| crystal | space group | system | theory | remark | result | measured |
|---|---|---|---|---|---|---|
| TiNbMoCu | F-43m | - | HSEsol | - | volume 15.1 Å³ per atom | - |
| fluorite ThO2 | - | -2.25% uniaxial strain parallel to [111] | MS0 | - | calculated smallest direct gap 4.992 eV | unstrained ThO2 (Fm-3m): band gap 5.75 eV |
| ordered Sn0.1Ge0.3Si0.6 | No. 44 | -1.5% biaxial strain parallel to (100) | GFN1-xTB (tight binding) | without LO-TO splitting | highest zone-center phonon 451 cm⁻¹ | - |
| Mg2ZnO3 | No. 71 | at 2 GPa | optB88-vdW | - | volume 9.7 Å³ per atom | - |